{"compound": "YAG (Y3Al5O12)", "space_group": "Ia-3d", "system": "Sr on Y's site", "method": "DD-RSH-CAM", "remark": "this charge state isn't settled", "distance from the Sr atom to its nearest neighbour, O (charge +3) [Å]": 2.38, "displacement of the Sr atom from the lattice site (charge +3) [Å]": 0.08}